Calculations on a (010)-oriented orthorhombic PtPdGe2 surface in Pmn2_1, orthorhombic (11.6 Å thick layer) with PBEsol (remark: doubtful: it includes the strain energy of another functional's geometry) yield a surface energy of 1.58 J m⁻².
With PBEsol, we obtain for a (110)-oriented zinc-blende GaP surface (9.6 Å thick layer) a surface energy of 0.89 J m⁻². Measurements on the (110) surface of GaP (F-43m) find a surface energy of 1.9 J/m² (zinc-blende, (110) face).
With PBE, we obtain for a (11-20)-oriented WC-type WN surface (7.1 Å thick layer) a surface energy of 1.82 J m⁻².
Calculations on a (100)-oriented orthorhombic ordered AlSe0.5S0.5 surface in Pmn2_1, orthorhombic (5.6 Å thick layer) with LDA (remark: doubtful: it includes the strain energy of another functional's geometry) yield a surface energy of 0.78 J m⁻².
Calculations on a (11-20)-oriented CuPt-ordered InP0.5As0.5 surface (4.2 Å thick layer) with LDA (remark: doubtful: it includes the strain energy of another functional's geometry) yield a surface energy of 0.60 J m⁻².
Calculations on a (110)-oriented cubic Na2Te surface in Fm-3m, cubic (10.2 Å thick layer) with rSCAN (remark: doubtful: it includes the strain energy of another functional's geometry) yield a surface energy of 0.31 J m⁻².
With PBEsol, we obtain for a (010)-oriented orthorhombic WRuO4 surface in Cmmm, orthorhombic (3.4 Å thick layer) a surface energy of 0.92 J m⁻².
With PBEsol, we obtain for the (11-20) surface of Ge3C in R3m (5.5 Å film) (remark: doubtful: it includes the strain energy of another functional's geometry) a surface energy of 0.82 J m⁻².
With rVV10, we obtain for a (001)-oriented alpha-MoSi2 surface (15.6 Å thick layer) (remark: doubtful: it includes the strain energy of another functional's geometry) a surface energy of 2.41 J m⁻².
With SCAN, we obtain for the (010) surface of In4GaP4As in Cm (4.1 Å film) (remark: doubtful: it includes the strain energy of another functional's geometry) a surface energy of 0.57 J m⁻².
Calculations on a (100)-oriented tetragonal NaAlGe surface in P4/nmm, tetragonal (6.3 Å thick layer) with RPBE (remark: doubtful: it includes the strain energy of another functional's geometry) yield a surface energy of 0.51 J m⁻².
Calculations on a (11-20)-oriented hexagonal Cr2CO surface in P-6m2, hexagonal (5.4 Å thick layer) with PET-MAD-S 1.6 (machine-learned potential) yield a surface energy of 2.22 J m⁻².